Simulation summary

compound & case & theory & remark & initial-state oxygen 1s core-electron binding energy minus its mean value in the film without defects [eV] & initial-state O 1s core-level binding energy shift relative to the same atom in the defect-free structure [eV] \\
\hline
a-InGaZnO4 (cooling rate 270 K/ps) & O atom (bonded to 1 In, 1 Ga and 2 Zn; 2.74 Å from the defect) at an O vacancy (charge 0; the missing O was bonded to 1 Ga and 2 Zn; nearest metals Ga at 1.5 Å, Zn at 1.7 Å, Zn at 1.9 Å, Ga at 2.7 Å and Ga at 2.7 Å) & r2SCAN meta-GGA & not checked against measurements; a learned potential made the glass; includes a lasting rearrangement of the glass; with the core hole its sign may differ & 0.18 & 0.07 \\